With r2SCAN+rVV10, we obtain for t-phase Hf₀.₅Zr₀.₅O₂ (P42/nmc) with 12.5% Gd (cation-site basis) and 3.12% compensating O vacancies (O-site basis) (lattice-matched to the polar phase's (001) plane under +2% biaxial strain, own minimum-energy orientation, cation disorder from a single Hf₁₄Zr₁₄Gd₄O₆₂ SQS) (remark: the tetragonal cell is distorted, and is tetragonal only on average) an O effective coordination number of 3.3 and an average bond length of O of 2.164 angstrom.
Calculations on polar o-Hf₀.₅Zr₀.₅O₂ with 3.12% of the cations replaced by Mg and 1.56% of the O sites left vacant as compensation ((111) growth plane, +1% biaxial strain, disorder represented by a single quasi-random Zr₁₆Hf₁₅MgO₆₃ supercell) with r2SCAN+rVV10 yield an O effective coordination number of 3.4 and an average bond length of O of 2.140 angstrom.
Calculations on P21/c-phase ZrO₂ with 3.12% of cation sites La, 3.12% of cation sites Y and 1.56% of O sites vacant to compensate charge (zero pressure, one Zr₃₀LaYO₆₃ SQS) with r2SCAN+rVV10 yield an O effective coordination number of 3.4 and an average bond length of O of 2.147 angstrom.
Calculations on the P21/c monoclinic phase of Hf₀.₅Zr₀.₅O₂ with Ti dopants occupying 6.25% of cation sites (lattice-matched to the polar phase's (001) plane under 0% biaxial strain, own minimum-energy orientation, cation disorder from a single Hf₁₅Zr₁₅Ti₂O₆₄ SQS) with r2SCAN+rVV10 yield an O effective coordination number of 3.4 and an average bond length of O of 2.124 angstrom.